Calculated properties

At the r2SCAN meta-GGA level, P bound to the N vacancy in ZrN (Fm3̄m, #225) (P coordinated by 6 Zr) (remark: rough, from a coarse k-mesh) shows a relaxation volume of 12.4 Å³.
According to ωB97X-D3(BJ), the reactant complex of the gas-phase insertion Ta(CH3)3Cl2 + GeH2 → Ta(GeH2Cl)(CH3)3Cl (singlet) has an entropy at 298 K and 1 bar relative to the separated reactants of -187.1 J/(mol K), a Ta-H distance (additional bond between the two reactants) of 1.96 Å, a Ta-H Mayer bond order (additional bond between the two reactants) of 0.40, a C-Ge distance (additional bond between the two reactants) of 2.03 Å, a C-Ge Mayer bond order (additional bond between the two reactants) of 0.92 and a total Hirshfeld charge on the first reactant's atoms of -0.06 e.
According to r2SCAN+rVV10, a gain peak (mostly the C-H stretch of CH3 bonded to N; the highest in wavenumber of 3 such) in the infrared difference spectrum (after less before, reacting groups only, field normal to the surface, 20 cm-1 line width) of the step Ti(NMe2)4 → Ti(NMe2)3* + NMe2* on Ru(0001)-(2×2)-O (hcp hollow, 1/4 ML) (simulation cell of 1.0 nm²) (remark: not checked against measurements; the product may have lower forms) has an infrared intensity gained (per cell, as that of one line of the same height) of 59 km/mol.
At the r2SCAN meta-GGA level, RuSi (Pm3̄m, #221) (uniaxial tension along [111] superimposed on a constant hydrostatic pressure of 4 GPa, other stress components relaxed, stress and strain relative to the hydrostatic state) (remark: past the first instability in r2SCAN) shows a shortest Ru-Si distance (among the unstrained crystal's neighbours, at the highest stress) of 2.46 Å, a longest Ru-Si distance (among the unstrained crystal's neighbours, at the highest stress) of 3.08 Å, a shortest Ru-Ru distance (among the unstrained crystal's neighbours, at the highest stress) of 3.03 Å, a longest Ru-Ru distance (among the unstrained crystal's neighbours, at the highest stress) of 3.03 Å, a shortest Si-Si distance (among the unstrained crystal's neighbours, at the highest stress) of 3.03 Å and a longest Si-Si distance (among the unstrained crystal's neighbours, at the highest stress) of 3.03 Å.
According to CCSD(T)//ωB97X-D3(BJ), the gas-phase dissociation AsMe2(tBu) → AsMe2 + tBu (remark: not checked against measurements) has a bond dissociation energy at 0 K of 2.53 eV.
At the RPBE-D3(0) on r2SCAN+rVV10 geometries level, atomic chlorine (one atom) on freestanding 1L 1H-WSe₂ with one vacancy in the top Se sublayer (remark: r2SCAN+rVV10 missed the one such barrier measured; bonds of the sheet break open; partly strain, at r2SCAN+rVV10's lattice constant) shows an energy relative to the free atom (at the transition state for passing through) of 4.17 eV, an energy relative to ½ Cl2 (at the transition state for passing through) of 5.47 eV and an energy relative to an adatom on the pristine sheet (at the transition state for passing through) of 5.22 eV.
At the ωB97M-V//ωB97X-D3(BJ) level, the gas-phase ligand exchange Rh(MeCp)(chd) + AlCl3 → Rh(chd)Cl + Al(MeCp)Cl2 (chd: 1,3-cyclohexadiene) (remark: not checked against measurements) shows a reaction enthalpy at 298 K of 138.6 kJ/mol, a Gibbs energy of reaction at 100 °C and 1 bar of 129.9 kJ/mol, a Gibbs energy of reaction at 200 °C and 1 bar of 128.0 kJ/mol, a Gibbs energy of reaction at 300 °C and 1 bar of 126.2 kJ/mol and a Gibbs energy of reaction at 400 °C and 1 bar of 124.5 kJ/mol.
At the HSE06 hybrid DFT level, a substitutional P impurity at the Si site paired with a substitutional B impurity at the Si site in sinoite (Si₂N₂O) (charge -1, spin 1/2, about C1 symmetry, nucleus: N with 3 Si at 1.71 to 1.75 Å, 3.03 Å from the atom with the most spin) (remark: this charge is never the stable one) shows an isotropic ¹⁴N hyperfine coupling a of 17.2 MHz, an axial ¹⁴N hyperfine coupling b (A∥ = a + 2b) of 1.48 MHz, a quadrupole coupling eQVzz/h of ¹⁴N of -2.36 MHz, a field-gradient asymmetry η of 0.15, a net spin on the atom (in its Voronoi cell) of 0.049 electrons and a net s spin on the atom (in its PAW sphere) of 0.005 electrons.
At the G0W0@ωB97X-D3(BJ)//ωB97X-D3(BJ) level, gaseous InH2(SMe) (name: dihydrido(methanethiolato)indium) (remark: not checked against measurements) shows a binding energy of occupied level 2 (counted from the highest, with levels of like energy grouped) of 9.8 eV, a binding energy of occupied level 3 (counted from the highest, with levels of like energy grouped) of 10.9 eV, a binding energy of occupied level 4 (counted from the highest, with levels of like energy grouped) of 12.4 eV, a binding energy of occupied level 5 (counted from the highest, with levels of like energy grouped) of 14.1 eV, a binding energy of occupied level 6 (counted from the highest, with levels of like energy grouped) of 14.9 eV and a binding energy of occupied level 7 (counted from the highest, with levels of like energy grouped) of 15.2 eV.
According to r2SCAN+rVV10, the reaction Ta-O + H2S → Ta-SH + H-O of one molecule with one Ta-O bond in Ta₂O₅ with an amorphous structure (reacted configuration for one typical 1.9 Å bond, starting first shell of attacked Ta: 6 O, of departing O: 2 Ta, starting angle at O 141°) (remark: a learned potential made the glass; other bonds change too; the attacked bond doesn't fully break) has a distance from the attacked Ta to the leaving O of 2.07 Å, a distance from the attacked Ta to the molecule's S of 2.46 Å, a distance from the molecule's S to the transferred H of 2.53 Å and a distance from the leaving O to the transferred H of 0.99 Å.
According to PBEsol on HSE06 geometries, a S substitutional paired with a S substitutional in Si (charge +1, spin 1/2, about D3d symmetry, nucleus: Si with 4 Si at 2.35 to 2.36 Å, 4.47 Å from the atom with the most spin, mean of 6 alike) (remark: probably depends on the cell's size; sensitive to the k-mesh; rough, as it's sensitive to the k-mesh; the isotropic part lacks core polarization) has an isotropic ²⁹Si hyperfine coupling a of -9.85 MHz and an axial ²⁹Si hyperfine coupling b (A∥ = a + 2b) of 0.03 MHz.
At the r2SCAN+rVV10 level, an isolated Ni adatom on Au(100) (remark: this method missed its lab check on metal adatoms) shows an adsorption energy from the free atom (negative if bound) of -3.691 eV.
According to HSE06 on r2SCAN geometries, an O atom (bonded to 1 Ga and 3 Zn at 1.90 to 2.36 Å) in amorphous ternary oxide containing gallium and zinc in a mole ratio of 1 to 5 (melt-quench model no. 4, without defects) (remark: such values missed their lab check; a learned potential made the glass) has a quadrupole coupling C_Q of ¹⁷O of -2.90 MHz.
At the HSE06 on r2SCAN geometries level, 4H-SiC (P63mc) with Ti on 6.25% of the Si sites (3.0×10²¹ cm⁻³) (periodic array of neutral dopants, site beside 4 C (quasi-cubic), at the undoped r2SCAN lattice, site symmetry 3m, no spin-orbit coupling) (remark: not checked against measurements; another form is close in energy, and other methods may prefer it) shows a dopant scattering potential for electrons (rms matrix element times cell volume, between states 1.18 Å⁻¹ apart and 0.00 eV from the band edge) of 20 eV Å³.
According to r2SCAN+rVV10//rev-vdW-DF2, the reaction SiClN(CH3)2* → SiN(CH3)2* + Cl* on Ni/Si-terminated NiSi(010) (axes b < a < c) (remark: not checked against measurements) has a reaction energy (each species adsorbed separately) of 0.07 eV.
According to r2SCAN+rVV10, an isolated Sb adatom on Pt(100) has a distance to the nearest Pt atom (at the easiest hop's saddle) of 2.48 Å, a height above the clean surface's outermost atom (at the easiest hop's saddle) of 2.03 Å, a Bader charge (at the easiest hop's saddle) of 0.75 e and a magnitude of its Hirshfeld spin moment (at the easiest hop's saddle) of 0.00 μB.